## Sr6Te3S2Se (space group #5)
optB88-vdW results
remark: doubtful: it includes the strain energy of another functional's geometry
Sr6S5Se–Sr6Te5Se mixing energy (C2/m endmembers as reference): 36.78 meV/atom